Task: estimate the TM result for HfNb₃P₂ (space group I4mm) (remark: doubtful: it includes the strain energy of another functional's geometry).
Answer: formation enthalpy -0.88 eV atom⁻¹

Q: What does DFT-LDA give for CaCo₂Si₂N (space group I4/mmm) (remark: doubtful: it includes the strain energy of another functional's geometry)?
A: The formation enthalpy is -0.93 eV atom⁻¹.

Q: What does r2SCAN meta-GGA give for Cs₂Ag₂HfSe₄ (space group C222)?
A: The formation enthalpy is -1.17 eV atom⁻¹.

Q: What does r2SCAN meta-GGA give for RuNi3Ge2 (space group P4mm)?
A: The formation enthalpy is -0.19 eV atom⁻¹.